Calculated properties

[r2SCAN] cubic HfFeCoSn intermetallic [F-43m]: density of states at the Fermi level with spin-orbit coupling = 0.30 per eV per atom
[r2SCAN+rVV10] rhombohedral tin antimonide Sn3Sb4 [R-3m]: plasma energy = 4.08 eV, RMS Fermi velocity = 7.43 ×10⁵ m/s, figure of merit ρ_0λ = 24.4 ×10⁻¹⁶ Ω m², ħω_p,min = 4.01 eV, maximum plasma frequency = 4.11 eV, ρ_0λ along the best axis = 24.1 ×10⁻¹⁶ Ω m²
[r2SCAN+rVV10] triclinic silver mercury gold chloride Ag2HgAuCl6 [P1]: n-type DOS effective mass = 10 m₀, effective density of states in the conduction band at 300 K = 8e+20 per cm³, splitting between the lowest CB and the next like-spin CB = 0.73 eV, hole effective mass = 10 m₀, valence band DOS mass = 13 m₀, effective valence band density of states (300 K) = 1.2e+21 per cm³
[r2SCAN+rVV10] monoclinic barium gallium selenide BaGa4Se7 [Pc]: minimum gallium–selenium bond distance d_min = 2.36 angstrom, minimum barium–selenium bond distance d_min = 3.41 angstrom
[r2SCAN] orthorhombic nickel platinum silicide Ni3PtSi4 [Pmm2] (remark: metallic, and in good metals electrons carry most of the heat): ratio of bulk modulus to shear modulus = 2.33, longitudinal sound velocity = 5.96 km s⁻¹, sound velocity v_T (shear mode) = 3.12 km s⁻¹, mean sound velocity v_m = 3.49 km s⁻¹, θ_D = 451 K, minimum lattice thermal conductivity = 1.3 W/(m·K)
[r2SCAN+rVV10] monoclinic Ge2SiAs3 [C2/m]: shear elastic modulus = 24.2 GPa, modulus of elasticity = 58.4 GPa, Poisson's ratio σ = 0.21, ρ_calc = 4.71 g/cm3, bulk modulus B = 22.1 GPa, universal anisotropy index (5G_V/G_R + K_V/K_R − 6) = 4.6
[r2SCAN+U] Bi2InCrO6 [P21/c]: second-order elastic constant C46 = -1.1 GPa
[r2SCAN] SrAg2InAl [Imm2]: interband part of Im ε(ω) at a photon energy of 3 eV = 5.5, interband part of Im ε(ω) at a photon energy of 5 eV = 4.2
[r2SCAN+U] cubic lanthanum nickel manganese oxide La2NiMnO6 [Fm-3m]: energy above the convex hull = 34 meV atom⁻¹, ρ_calc = 7.05 g/cm3
[r2SCAN+rVV10] tetragonal magnesium indium gallium selenide MgInGaSe4 [I-4]: In 5s PDOS per atom integrated over occupied states = 1.0, occupied In 5s band center relative to the valence band maximum = -5.68 eV, In 5p PDOS per atom integrated over occupied states = 1.6, Ga 4s PDOS per atom integrated over occupied states = 1.0, occupied Ga 4s band center relative to the valence band maximum = -6.87 eV, Ga 4p PDOS per atom integrated over occupied states = 1.8
[HSE06] Sr2ZnBiP [P21/m]: calculated min. direct gap = 0.84 eV, calculated E_g (with SOC) = 0.65 eV, calculated lowest direct energy gap with spin–orbit effects = 0.67 eV
[r2SCAN] monoclinic LaAu9Zn3 intermetallic [C2/m]: absorption cross section per unit volume of a small sphere in water from 400 to 700 nm = 23 μm²/μm³, absorption cross section per unit volume of a small sphere in water from 700 to 1350 nm = 3.3 μm²/μm³
[r2SCAN] MnFeB2 [Pmn21]: mean Bader basin volume V_Bader of Mn = 8.8 Å³, mean Bader basin volume V_Bader of Fe = 9.0 Å³, mean Bader basin volume V_Bader of B = 7.6 Å³
[r2SCAN] triclinic La2Ru2In3 intermetallic [P-1]: second-order elastic constant C24 = 0.6 GPa, second-order elastic constant C25 = -2.5 GPa, second-order elastic constant C26 = 19.2 GPa, second-order elastic constant C34 = 12.1 GPa, second-order elastic constant C35 = -4.0 GPa, second-order elastic constant C36 = 5.9 GPa
[r2SCAN] Ti2WIn [P4/mmm] (remark: metallic, and in good metals electrons carry most of the heat): κ_el at 300 K from the Wiedemann–Franz relation = 22 W/(m·K), ratio of bulk modulus to shear modulus = 2.05, longitudinal sound velocity = 5.05 km s⁻¹, sound velocity v_T (shear mode) = 2.75 km s⁻¹, mean sound velocity v_m = 3.07 km s⁻¹, θ_D = 352 K, minimum lattice thermal conductivity = 0.87 W/(m·K)
[r2SCAN] YPt4ZnAl2 [R-3m]: calculated band gap = 0.00 eV